DFT-LDA gives scandium indium nitride (Sc3InN4) in No. 65 (+1.2% biaxial strain parallel to (001)) a hole effective mass (harmonic mean over directions) of 0.348 m_e, a strain energy per atom of 5.045 meV/atom and an average in-plane stress (tensile positive) of 5.656 GPa.